Calculated properties

the (314) twin boundary in β-Sn by r2SCAN (remark: not checked against measurements; r2SCAN puts another bulk phase lower; a lower structure may exist; may depend on the cell's size) → ideal work of separation referenced to relaxed pristine surfaces 0.68 J/m2
the (21-34) twin boundary in WC-type WC by r2SCAN (remark: not checked against measurements) → ideal work of separation referenced to relaxed pristine surfaces 4.77 J/m2, work of separation of the perfect crystal along the grain boundary planes 8.89 J/m2
Σ83 (735)[11-2] symmetric tilt grain boundary in bcc Mo by r2SCAN (remark: not checked against measurements) → ideal work of separation referenced to relaxed pristine surfaces 4.45 J/m2, work of separation of the perfect crystal along the grain boundary planes 6.55 J/m2
Σ = 57 (558)/[1-10] symmetrical tilt boundary in BCC tungsten by r2SCAN (remark: not checked against measurements) → ideal work of separation referenced to relaxed pristine surfaces 5.45 J/m2, work of separation of the perfect crystal along the grain boundary planes 7.74 J/m2
Σ11 (110) twist grain boundary in fcc Al by r2SCAN (remark: not checked against measurements) → ideal work of separation referenced to relaxed pristine surfaces 1.51 J/m2, work of separation of the perfect crystal along the grain boundary planes 2.20 J/m2
Σ9 (221)[1-10] symmetric tilt grain boundary in bcc Fe by r2SCAN (remark: not checked against measurements; r2SCAN probably overstates its magnetism) → ideal work of separation referenced to relaxed pristine surfaces 3.91 J/m2
Σ35 (513)[11-2] symmetric tilt grain boundary in diamond-cubic Ge by r2SCAN (remark: not checked against measurements) → ideal work of separation referenced to relaxed pristine surfaces 2.05 J/m2, work of separation of the perfect crystal along the grain boundary planes 2.44 J/m2
Σ17 (410)/[001] symmetric tilt GB in B1-MgO by r2SCAN (remark: not checked against measurements) → ideal work of separation referenced to relaxed pristine surfaces 1.22 J/m2, work of separation of the perfect crystal along the grain boundary planes 2.95 J/m2
(103) twin interface in monoclinic HfO<sub>2</sub> by r2SCAN (remark: not checked against measurements; a lower structure may exist; may depend on the cell's size) → ideal work of separation referenced to relaxed pristine surfaces 2.79 J/m2
Σ83 (119)[1-10] symmetric tilt grain boundary in rock-salt HfN by r2SCAN (remark: not checked against measurements; may depend on the cell's size) → ideal work of separation referenced to relaxed pristine surfaces 1.95 J/m2
the Σ17 (223)[1-10] symmetric tilt grain boundary in diamond-cubic Si by r2SCAN (remark: not checked against measurements; a lower structure may exist; may depend on the cell's size) → ideal work of separation referenced to relaxed pristine surfaces 2.54 J/m2
Σ = 17 [001] symmetrical tilt boundary on the (530) plane of b.c.c. Ta by r2SCAN (remark: not checked against measurements) → ideal work of separation referenced to relaxed pristine surfaces 4.02 J/m2, work of separation of the perfect crystal along the grain boundary planes 5.43 J/m2